Simulation summary

Al2Ni9Sc in P4/mmm
functional: r2SCAN meta-GGA
colour CIELAB (L*): 84
colour CIELAB (a*): -2
colour CIELAB (b*): 8
colour CIELAB (C*): 8

LaMg4Ni in Pmma
functional: r2SCAN meta-GGA
colour CIELAB (L*): 83
colour CIELAB (a*): 1
colour CIELAB (b*): 1
colour CIELAB (C*): 2

Zr3Ni2In3 in P-62m
functional: r2SCAN meta-GGA
colour CIELAB (L*): 79
colour CIELAB (a*): -3
colour CIELAB (b*): 4
colour CIELAB (C*): 5

MnCuSb2 in Amm2
functional: r2SCAN meta-GGA
colour CIELAB (L*): 83
colour CIELAB (a*): 3
colour CIELAB (b*): 5
colour CIELAB (C*): 5

ordered Ta0.5Nb0.5Mo2 in Cmmm
functional: r2SCAN meta-GGA
colour CIELAB (L*): 80
colour CIELAB (a*): 2
colour CIELAB (b*): -3
colour CIELAB (C*): 4

GaPdRuZr in I-4m2
functional: r2SCAN meta-GGA
colour CIELAB (L*): 77
colour CIELAB (a*): -2
colour CIELAB (b*): 2
colour CIELAB (C*): 3

Au4Cu2Ni in I4/mmm
functional: r2SCAN meta-GGA
colour CIELAB (L*): 83
colour CIELAB (a*): -2
colour CIELAB (b*): 4
colour CIELAB (C*): 5

VScB4 in P6/mmm
functional: r2SCAN meta-GGA
colour CIELAB (L*): 80
colour CIELAB (a*): -1
colour CIELAB (b*): 7
colour CIELAB (C*): 7

PrNi2Bi2 in P4/nmm
functional: r2SCAN meta-GGA
colour CIELAB (L*): 77
colour CIELAB (a*): 0.00
colour CIELAB (b*): 10
colour CIELAB (C*): 10

Cu2Ru2La3Ge4 in Immm
functional: r2SCAN meta-GGA
colour CIELAB (L*): 74
colour CIELAB (a*): 1
colour CIELAB (b*): 5
colour CIELAB (C*): 5

Sn4PtPd5 in Immm
functional: r2SCAN meta-GGA
colour CIELAB (L*): 78
colour CIELAB (a*): -2
colour CIELAB (b*): 2
colour CIELAB (C*): 3

Bi3Rh in Im-3
functional: r2SCAN+rVV10
colour CIELAB (L*): 82
colour CIELAB (a*): 1
colour CIELAB (b*): 1
colour CIELAB (C*): 1